First-principles data

Task: estimate the DFT (r2SCAN) result for a neutral missing N atom in GdHfN<sub>2</sub> (R-3m, rhombohedral) (nitrogen-rich environment).
Answer: E<sub>f</sub> 4.3 eV

Q: What does an optimally tuned hybrid with spin-orbit coupling give for USb<sub>2</sub>O<sub>6</sub> (C2/m, monoclinic)?
A: The theoretical band gap is 3.5 eV.

Task: estimate the DFT (r2SCAN) result for Heusler ScPd<sub>2</sub>Al.
Answer: elastic shear modulus 44 GPa and elastic modulus (E) 119 GPa

Q: What does r2SCAN+rVV10 give for CrNbTe<sub>5</sub> (P2<sub>1</sub>/m, monoclinic)?
A: The crystal density is 6.74 g/cm³, the decomposition energy ΔE<sub>d</sub> (compound minus competing phases) is 3 meV/atom, the cohesive energy per atom is 3.72 eV per atom and the DOS(E<sub>F</sub>) is 0.16 per eV per atom.

Task: estimate the DFT (r2SCAN) result for TiTaN2 (P4/mmm).
Answer: elastic shear modulus 176 GPa and elastic modulus (E) 448 GPa

Q: What does r2SCAN+rVV10 give for Al<sub>2</sub>Te<sub>2</sub>Se (Cc, monoclinic)?
A: The magnetic moment per atom is 0.0 μB per atom.

Task: estimate the r2SCANh result for MgCd<sub>7</sub>Be<sub>8</sub>O<sub>16</sub> (I-4, tetragonal).
Answer: formation energy -2.1 eV per atom

Q: What does hybrid DFT (HSE06) give for Cu2ZnSnTe3Se (Cm)?
A: The magnetic moment per atom is 0.0 μB per atom.

Q: What does DFT (r2SCAN) give for VMo<sub>3</sub>B<sub>4</sub> (Amm2, orthorhombic)?
A: The crystal density is 7.94 g/cm³, the decomposition energy ΔE<sub>d</sub> (compound minus competing phases) is 8 meV/atom, the cohesive energy per atom is 6.41 eV per atom and the DOS(E<sub>F</sub>) is 0.42 per eV per atom.

Q: What does r2SCAN+rVV10 give for Ca<sub>2</sub>Au<sub>2</sub>Hg (P4/mbm, tetragonal)?
A: The relative area of the {001} form in the equilibrium morphology is 1 %.

Task: estimate the DFT (r2SCAN) result for Ba<sub>2</sub>Pt<sub>10</sub>H (Cmm2, orthorhombic).
Answer: elastic shear modulus 64 GPa and elastic modulus (E) 168 GPa

Task: estimate the DFT (r2SCAN) result for Co<sub>4</sub>Pt<sub>5</sub> (I4/mmm, tetragonal).
Answer: V/N 14 Å^3/atom

Task: estimate the r2SCAN+rVV10 result for cesium hydrosulfide (I4/m, tetragonal).
Answer: V/N 25 Å^3/atom

Task: estimate the r2SCAN+rVV10 result for LuNi (Pnma, orthorhombic).
Answer: particle elongation (Gibbs–Wulff construction) 1.04, flatness of the Wulff construction 1.04, largest {hkl} Wulff area fraction 22 %, Wulff-shape surface energy Σγ_hkl A<sub>hkl</sub>/ΣA_hkl 1.687 J m-2, formation energy of a 5 nm nanoparticle -0.212 eV per atom and Wulff crystal sphericity 0.96

Task: estimate the DFT (r2SCAN) result for Y<sub>4</sub>ScSi<sub>2</sub>B<sub>8</sub> (103) (P4/mbm, tetragonal).
Answer: E<sub>surf</sub> 1.9 J m-2

Task: estimate the HSE06+D3 result for roquesite (copper indium sulfide).
Answer: theoretical band gap 1.4 eV
Measurements on CuInS2 (I-42d) find a band gap of 1.5 eV (chalcopyrite).